Computed values

We ran r²SCAN on tetragonal LaCu4Au8 in I4/mmm and found that its ε2 at 3 eV excluding the intraband (Drude) term is 11 and its ε2 at 5 eV excluding the intraband (Drude) term is 5.2.
When tetragonal CaFe2Si2 in I4/mmm is calculated with r²SCAN, the ε2 at 0.5 eV excluding the intraband (Drude) term is 38, the ε2 at 0.75 eV excluding the intraband (Drude) term is 38, the ε2 at 1 eV excluding the intraband (Drude) term is 28, the ε2 at 1.25 eV excluding the intraband (Drude) term is 25, the ε2 at 1.5 eV excluding the intraband (Drude) term is 24 and the ε2 at 2 eV excluding the intraband (Drude) term is 18.
We ran r²SCAN on tetragonal Rh4Zn3As in P4/mmm and found that its ε2 at 0.5 eV excluding the intraband (Drude) term is 35, its ε2 at 0.75 eV excluding the intraband (Drude) term is 23, its ε2 at 1 eV excluding the intraband (Drude) term is 24, its ε2 at 1.25 eV excluding the intraband (Drude) term is 25, its ε2 at 1.5 eV excluding the intraband (Drude) term is 24 and its ε2 at 2 eV excluding the intraband (Drude) term is 22.
When tetragonal Ni7GaAs2Te2 in I4/mmm is calculated with r²SCAN, the ε2 at 3 eV excluding the intraband (Drude) term is 8.8 and the ε2 at 5 eV excluding the intraband (Drude) term is 6.0.